Simulation summary

Formula; Case; Functional; Remark; Result
CH₃C(CH₂)NCH(ads) → CH₂C(CH₂)NCH(ads) + H(ads) on NiSi(010) (Ni/Si termination, b < a < c); -; optB88-vdW//rev-vdW-DF2; not checked against measurements; reaction energy with each species adsorbed separately 0.10 eV
AlH3(N(CH3)3) adsorbed on Ru(0001) precovered with 3.1 Me-amd per nm²; 1.59 nm² cell, Me-amd: N,N'-dimethylacetamidinate; rev-vdW-DF2; -; "net Bader charge of the adsorbate 0.66 e; ΔΦ_ads -0.60 eV; top harmonic vibrational frequency of the adsorbed species 3105 cm⁻¹"
bare alpha-Al₂O₃ (0001); "surface O atom (bonded to 3 Al, and to Ti of the adsorbate; level with the adsorbate-free surface's top heavy atom; O-Al 1.83 to 2.09 Å, O-adsorbate Ti 1.98 Å; one of 2 alike) beside intact adsorbed TiI4, coverage 0.73 per nm²"; r2SCAN ΔSCF on r2SCAN+rVV10 geometries; "its lab check passed, but had no case like this; partly dissociated, with a bond stretched by over 18%; at best metastable, as a reacted form is lower"; "O 1s binding energy (referenced to the vacuum level of the adsorbate-free surface, calibrated to one measured line) 536.19 eV; O 1s binding energy shift relative to the substrate peak 0.85 eV; O 1s XPS shift due to initial-state effects, measured from the substrate's own peak 1.42 eV; final-state contribution to the O 1s core-level shift relative to the substrate peak -0.57 eV"
single Cu adatom on monolayer h-BN under 1.5% of biaxial tension; -; DFT-PBEsol; the same calculation in r2SCAN+rVV10 missed its lab check on barriers; Ea for hopping along the fast-diffusion direction 0.128 eV